Computed values

Formula & Case & Theory & Remark & Result \\
\hline
La,Nb co-doped antipolar orthorhombic Pbca HfO$_2$ with 6.25% La and 6.25% Nb on the cation sites & stress-free, one quasi-random Hf28La2Nb2O64 cell & PBEsol & not checked against measurements & computed energy band gap (counting any defect levels) 3.0 eV \\
Mn-doped tetragonal (P42/nmc) Hf$_{0.5}$Zr$_{0.5}$O$_2$ with Mn on 3.12% of cation sites and compensating vacancies on 1.56% of O sites & stress-free, one quasi-random Zr16Hf15MnO63 cell & HSE06 on r2SCAN+rVV10 geometries & not checked against measurements & computed energy band gap (counting any defect levels) 4.3 eV \\
a (001) superlattice of rutile TiO2 and SnO2 & 1 and 3 cation planes in turn, stress-free, space group Cmmm & DD-PBE0 on r2SCAN+rVV10 geometries & not checked against measurements & computed energy band gap 3.9 eV \\
wurtzite ZnO with Mg on 50% of the cation sites & (0001) film at +2% biaxial strain, one quasi-random Zn24Mg24O48 cell, lowest unconstrained path found for polarization reversal in 48 formula units & HSE06 on r2SCAN+rVV10 geometries & - & computed energy band gap (at the transition state) 3.7 eV \\